Simulation summary

amorphous Ga-Zn oxide (Ga:Zn = 1:2), Zn atom (bonded to 3 O and 1 H; to 4 O without the defect; 1.67 Å from the defect) at an O vacancy holding two H (charge +2; as one H on metal and a hydroxyl; the missing O was bonded to 1 Ga and 3 Zn; nearest metals Zn at 1.7 Å, Zn at 2.0 Å, Zn at 2.9 Å, Ga at 3.0 Å and Zn at 3.1 Å)
functional: LAK on r²SCAN geometries
remark: such values missed their lab check; a learned potential made the glass; includes a lasting rearrangement of the glass
C_Q(⁶⁷Zn): 11.8 MHz